DFT results

Within PBEsol ΔSCF on r2SCAN+rVV10 geometries, a Ru atom (in a molecule with no bond to the surface; bonded to 10 C) of intact adsorbed RuCp2 on amorphous SiO₂ with 4.1 OH groups/nm² (surface coverage 0.69 nm⁻²) (remark: not checked against measurements; one small patch, and a learned potential made the glass; the surface is metastable, as it has a lower form; less sure for a transition metal in a compound) is found to have a core-level Ru 3d5/2 binding-energy shift (relative to Ru bonded to 10 C in gaseous RuCp2) of 0.24 eV.